Calculated properties

ωB97X-D3(BJ) predicts that gaseous ScCp2(SH)⁺ (doublet, cation of: bis(cyclopentadienyl)(sulfanyl)scandium) has a shortest distance from the central scandium atom to a ligand carbon atom of 2.400 Å, a maximum centre-to-ligand Sc–C distance of 2.453 Å, a Sc–S separation of 2.512 Å, a ∠Cp–Sc–Cp of 141 °, a minimum cyclopentadienyl–scandium–sulfur angle of 99 ° and a widest Cp-Sc-S bond angle of 120 °.